Calculated properties

Q: What does CCSD(T)//ωB97X-D3(BJ) give for the gas-phase ligand exchange WH2(O)Cl2 + SiH4 → WH3(O)Cl + SiH3Cl (remark: not checked against measurements)?
A: The reaction enthalpy ΔH_r (298 K) is 14.5 kJ/mol.

Q: What does CCSD(T)//ωB97X-D3(BJ) give for the gas-phase ligand exchange RhHCl2 + AlH3 → RhH2Cl + AlH2Cl (remark: not checked against measurements; a large T1 diagnostic)?
A: The reaction enthalpy ΔH_r (298 K) is -142.7 kJ/mol.